Calculated properties

Within PBE+D3(BJ), the neutral point defect V_S in ordered Ta0.5Nb0.5S0.5Se1.5 (space group P3m1, No. 156) (24-atom cell) (remark: doubtful) is found to have an electronic density of states near the Fermi level (within about 0.4 eV) of 0.552 states/eV per atom.
CoCuAl (space group F-43m) was studied in GGA-PBE, where its lattice parameter a equals 5.548 Å.